the third transition state in the aqueous cleavage of the Si-O bond of Si(OPO(OH)2)(OSiH3)2-OSiH3 (a cluster model of SiO2) by HF, 3 further explicit waters, etchant at 1 mol/L, associative path; at this point: Si-O breaks by ωB97M-V/SMD//B3LYP-D4 => Si-O Wiberg bond order (bond to the leaving group) 0.24, intrinsic atomic orbital charge on the central Si 1.95 e, intrinsic atomic orbital charge on the leaving O -0.85 e
the transition state of the gas-phase protolysis Zn(C2H5)2 + CH3OH → Zn(C2H5)(CH3O) + C2H6, singlet path by ωB97X-D3(BJ) => magnitude of the imaginary frequency 1366 cm-1, Zn-H distance (additional bond between the two reactants) 1.84 Å, Zn-H Mayer bond order (additional bond between the two reactants) 0.12, total Hirshfeld charge on the first reactant's atoms 0.14 e
bare monoclinic HfO₂(1̄11) substrate, ordered monolayer of the sulfonic acid C12H26O3S (R-SO3H → RSO3* + H*, R = dodecyl, H* on a surface anion), 4.58 molecules per square nanometre, with 2 in the computational cell by optB88-vdW on rev-vdW-DF2 geometries (remark: not checked against measurements) => reaction energy per molecule (from the uncoated surface and the gas, negative if favourable) -3.73 eV
3C-SiC (space group F4̄3m), silicon-site cobalt, charge state +1 by HSE06 hybrid DFT (remark: from a small supercell, whose images affect the defect strongly) => on-site force constant of Co (in any direction) 22.7 eV/Å²